Calculated properties

With PBE, we obtain for Ti₂N₂O in Cmc2₁ an atomic volume of 16.7 Å³/atom. Calculations on InAlO₃ in Imma with PBEsol yield a bulk modulus K of 197 GPa. With r²SCAN+D3(BJ), we obtain for SbGaSe₂Te in C2/m (under biaxial strain of +2% in the (100) plane) an electronic density of states near the Fermi level (within about 0.2 eV) of 0.253 states/eV per atom and an average in-plane stress (tensile positive) of 1.714 GPa. Calculations on Fe₂CoNi in P4/mmm with EAM (force field) (remark: doubtful: it relaxed to a cell whose proportions differ from the given one's by over 8%) yield an atomic volume of 11.5 Å³/atom.